{"compound": "Ag transport along the Σ9 (221) symmetric [1-10]-tilt grain boundary in face-centered cubic Rh", "method": "DFT-PBEsol", "remark": "the same calculation in r2SCAN missed its lab check", "energy of the substitutional Ag above the most stable state of Ag there [eV]": 0.00, "energy of the pair of substitutional Ag and a vacancy on Rh sites above the most stable state of Ag there [eV]": 0.68, "energy of the Ag interstitial or interstitialcy above the most stable state of Ag there [eV]": 2.08}
{"compound": "Ag diffusing along the (11-22)[1-100] STGB of hcp Ru", "method": "DFT-r2SCAN", "remark": "this method missed its lab check", "energy of the substitutional Ag above the most stable state of Ag there [eV]": 0.00, "energy of the pair of substitutional Ag and a vacancy on Ru sites above the most stable state of Ag there [eV]": 1.88}